Compound  System  Theory  Remark  WF [eV]
SnCdTe2  2D sheet, on the lattice of SnGeTe2  PBEsol  doubtful  4.39
Zr2TaNbS4Se4  sheet, -0.75% biaxial strain in its plane  rev-vdW-DF2  doubtful  5.50
Y2C2IBr  sheet, -1% uniaxial strain along a shortest lattice vector  PBE  doubtful  4.57
Pt2Se3Te  sheet  LDA  doubtful  5.19
WSeTe  sheet  LDA  -  4.84
NbS2  2D sheet  PBEsol  -  6.10
SrHfTe6  sheet  PBEsol  doubtful  5.06
NbPtS2Se2  2D sheet  PBE  -  4.98
C  2D sheet, +1% uniaxial strain in its plane, at right angles to a shortest lattice vector  PBE  -  4.28
GeSb2S4  2D sheet, on the lattice of GeSb2Se4  r2SCAN  doubtful  5.34
SnSeTe  2D sheet, +2.4% biaxial strain in its plane  PW91  doubtful  5.32
TiSe2  sheet, -0.5% biaxial strain in its plane  r2SCAN  doubtful  5.41
TiSTe  2D sheet  r²SCAN+SOC  doubtful  5.05
GeSSe  2D sheet, on the lattice of TiSSe  LDA  doubtful  5.71
TaMoSeTe3  2D sheet, +2% uniaxial strain in its plane, at right angles to a shortest lattice vector  LDA+SOC  doubtful  5.19
VSe2  2D sheet, +1% uniaxial strain along a shortest lattice vector  optB88-vdW  not the ground state  5.22